DFT results

Calculations on the V_Pd⁰ defect in 1T-PdSe2 [P-3m1] (Se-rich limit, 27-atom supercell) with LDA (remark: doubtful: it includes the strain energy of another functional's geometry) yield a formation enthalpy of 1.55 eV.
With r²SCAN, we obtain for ordered ZnSn0.5Si0.5As2 [P1] a ΔHf of -0.23 eV/atom.